{"formula": "Al6Re", "sg": "Cmcm", "case": "exactly stoichiometric", "xc": "RPBE + transition-state theory with r2SCAN vibrations", "remark": "the same calculation in r2SCAN missed its lab check on diffusion in compounds; a lower path may exist", "local Arrhenius slope −kB ∂ln D/∂(1/T) at 300 °C for net-transport, non-tracer D of whole formula units along b [eV]": 3.98, "lg(D∥b/(cm²/s)) for net, non-tracer transport of complete formula units, T = 100 °C": -51.5, "lg(D∥b/(cm²/s)) for net, non-tracer transport of complete formula units, T = 300 °C": -32.8, "lg(D∥b/(cm²/s)) for net, non-tracer transport of complete formula units, T = 400 °C": -27.6}